Crystal  Case  Theory  Remark  Result
the reaction CCHCHCCHC* → CHCCHCHC* + C* on Ir(111)  -  RPBE//rev-vdW-DF2  -  reaction barrier measured from the adsorbed reactant 1.31 eV
the reaction SiHCl3* → SiHCl2* + Cl* on Si-terminated PtSi(011) (axes b < a < c)  -  rev-vdW-DF2  this method missed its lab check; the saddle is mainly another motion than the bond's breaking  reaction barrier measured from the adsorbed reactant 0.47 eV; Ea,app (from the gas-phase reactant) 0.10 eV
reaction C5H6* → C5H5* + H* on the Si-terminated NbSi2(10-12) surface  -  RPBE//rev-vdW-DF2  the surface itself rearranges  reaction barrier measured from the adsorbed reactant 0.87 eV; Ea,app (from the gas-phase reactant) 0.62 eV
surface reaction Co(CH3N(CH3)CH2CHN(CH3)CH3)_ads → Co_ads + CH3N(CH3)CH2CHN(CH3)CH3_ads on Co(0001)  -  r²SCAN+rVV10//rev-vdW-DF2  the same calculation in rev-vdW-DF2 missed its lab check  reaction barrier measured from the adsorbed reactant 0.97 eV
surface reaction Ta(CH3C(CH2)(CH3)N)(ads) → Ta(ads) + CH3C(CH2)(CH3)N(ads) on Al3Ta(110) (Al termination)  -  rev-vdW-DF2  this method missed its lab check; the surface itself rearranges  reaction barrier measured from the adsorbed reactant 2.09 eV
the reaction SiCl2SiCl3* → SiCl3* + SiCl2* on Si-terminated tetragonal MoSi2(112)  -  rev-vdW-DF2  this method missed its lab check; only an estimate, as no saddle converged  reaction barrier measured from the adsorbed reactant 0.56 eV
elementary step RuOF* → RuO* + F* on I-covered Ru(0001) with 5.9 preadsorbed I atoms per nm²  supercell area of 1.02 nm²  optB88-vdW//rev-vdW-DF2  the same calculation in rev-vdW-DF2 missed its lab check on clean surfaces' barriers; the barrier may be too low, as DFT didn't follow the whole path  reaction barrier measured from the adsorbed reactant 0.70 eV; Ea of the reverse step, with the products adsorbed apart as the reference 1.07 eV; ETS(covered) − ETS(clean), both relative to the gas phase 0.80 eV
splitting of the cyclic adsorbate CH2CH2CHCHCH into adsorbed CpH and one hydrogen adatom on the silicon-terminated (111) facet of CoSi2  -  r²SCAN+rVV10//rev-vdW-DF2  the same calculation in rev-vdW-DF2 missed its lab check  reaction barrier measured from the adsorbed reactant 0.83 eV
the reaction Al(CH3)I* → AlI* + CH3* on Al-terminated γ-TiAl(110)  -  rev-vdW-DF2  this method missed its lab check  reaction barrier measured from the adsorbed reactant 0.40 eV
the reaction Cu(iPr-amd)* → Cu(CH3CH(CH2)NC(CH3)NCH(CH3)CH3)* + H* on Al-terminated θ-CuAl2(001) precovered with 15.9 Al per nm²  1.83 nm² cell, iPr-amd: N,N'-diisopropylacetamidinate  r²SCAN+rVV10//rev-vdW-DF2  the same calculation in rev-vdW-DF2 missed its lab check on clean surfaces' barriers  reaction barrier measured from the adsorbed reactant 1.94 eV; Ea,app (from the gas-phase reactant) -3.24 eV
the reaction cyclo[CH(O)CH2CH2CHCHCH2CH2CH]* → cod* + O* on Rh(111)  cod: 1,5-cyclooctadiene  r²SCAN+rVV10//rev-vdW-DF2  the same calculation in rev-vdW-DF2 missed its lab check; the slab's lower magnetic state isn't used  reaction barrier measured from the adsorbed reactant 0.85 eV
elementary step HI* → H* + I* on the Si-terminated (011) facet of IrSi (indexed in the cell with b < a < c)  -  RPBE//rev-vdW-DF2  the saddle is mainly another motion than the bond's breaking; the reactant is unbound in this method, so this means little  reaction barrier measured from the adsorbed reactant 0.07 eV
SiH3Cl* -> SiH3* + Cl* on δ-Ni2Si(100) with Ni termination, in the b < a < c setting  -  rev-vdW-DF2  this method missed its lab check; the barrier may be too low, as DFT didn't follow the whole path; it probably has a faster way to split  reaction barrier measured from the adsorbed reactant 0.60 eV; Ea,app (from the gas-phase reactant) -1.24 eV
the reaction cyclo[CCHCHCHCH]* → CHCHCHCHC* on Ni(111)  -  RPBE//rev-vdW-DF2  -  reaction barrier measured from the adsorbed reactant 0.70 eV
the reaction MoH2(Cp)* → MoH2* + (Cp)* on Mo(110)  -  rev-vdW-DF2  this method missed its lab check  reaction barrier measured from the adsorbed reactant 0.39 eV
reaction Si(CH3)3(N(C(CH3)(NCH(CH3)2))(CH(CH3)2))* → iPr-amd* + Si(CH3)3* on Cu(111)  iPr-amd: N,N'-diisopropylacetamidinate  optB88-vdW//rev-vdW-DF2  the same calculation in rev-vdW-DF2 missed its lab check; the surface itself rearranges  reaction barrier measured from the adsorbed reactant 1.59 eV; Ea,app (from the gas-phase reactant) 0.49 eV
the reaction SiCl3F* → SiCl3* + F* on Si-terminated Mo3Si(110)  -  r²SCAN+rVV10//rev-vdW-DF2  the same calculation in rev-vdW-DF2 missed its lab check; DFT didn't follow the whole path  reaction barrier measured from the adsorbed reactant 0.48 eV; Ea,app (from the gas-phase reactant) 0.03 eV
TaBr2* → TaBr* + Br* on the Si-terminated TaSi2(10-12) surface  -  RPBE//rev-vdW-DF2  -  reaction barrier measured from the adsorbed reactant 0.20 eV
reaction TaBr* → Ta* + Br* on N-terminated ε-TaN(10-11)  -  rev-vdW-DF2  this method missed its lab check  reaction barrier measured from the adsorbed reactant 0.56 eV
*Ti(NH2)Cl4 → *Ti(NH)Cl4 + *H on the N/Ti-terminated TiN(100) facet  -  optB88-vdW//rev-vdW-DF2  the same calculation in rev-vdW-DF2 missed its lab check  reaction barrier measured from the adsorbed reactant 1.37 eV
reaction cyclo[CCCHCHCH]* → CCHCHCHC* on Sc/Si-terminated ScSi(010) (axes c < a < b)  -  r²SCAN+rVV10//rev-vdW-DF2  the same calculation in rev-vdW-DF2 missed its lab check  reaction barrier measured from the adsorbed reactant 1.09 eV
CHOH* dissociation to COH* and H* on NiSi(010) with mixed Ni/Si termination (indexed with b < a < c)  -  optB88-vdW//rev-vdW-DF2  the same calculation in rev-vdW-DF2 missed its lab check  reaction barrier measured from the adsorbed reactant 1.04 eV
the reaction Ni(CH3N(CH3)CHCH(CH3)O)* → Ni* + CH3N(CH3)CHCH(CH3)O* on Si-terminated NiSi2(111)  -  optB88-vdW//rev-vdW-DF2  the same calculation in rev-vdW-DF2 missed its lab check  reaction barrier measured from the adsorbed reactant 0.61 eV
hydrogen loss from adsorbed SiHBr2 (SiHBr2* → SiBr2* + H*) on the Si/Ti-terminated C54-TiSi2(131) slab with bulk axes a < b < c  -  r²SCAN+rVV10//rev-vdW-DF2  the same calculation in rev-vdW-DF2 missed its lab check; a reactant or product has no intact minimum  reaction barrier measured from the adsorbed reactant 0.79 eV